Calculated properties

| Crystal | Symmetry | System | Method | Surface formation energy [J/m2] |
|---|---|---|---|---|
| KNbN$_2$ | I$\bar{4}$2d | (1 0 1) surface | r2SCAN | 1.40 |
| Ga2Al3O8 | C2/m | (100) surface | r2SCAN | 1.19 |
| Li2MgAg | Fm-3m | (100) surface | r2SCAN | 0.71 |
| Sc$_2$SnS$_4$ | Pnma | (0 0 1) surface | r2SCAN | 0.52 |
| A15 Mo$_3$Ge | - | (1 1 0) surface | PBEsol | 2.67 |
| PbPt$_6$O$_8$ | Pm$\bar{3}$ | (1 1 0) surface | r2SCAN | 1.27 |
| V$_2$Ru$_4$ZnSn | P4/mmm | (2 0 1) surface | r2SCAN | 2.61 |
| CaCu$_4$Si$_3$ | P4/mmm | (1 0 2) surface | r2SCAN | 1.12 |